DFT results

Task: estimate the DFT-PBEsol result for KLuF₄ (potassium lutetium tetrafluoride) (R3̄m, no. 166).
Answer: heat of formation -3.63 eV atom⁻¹